Within PBE0, Sc₂TaNbO₈ (space group P2) is found to have a calculated band gap of 5.98 eV.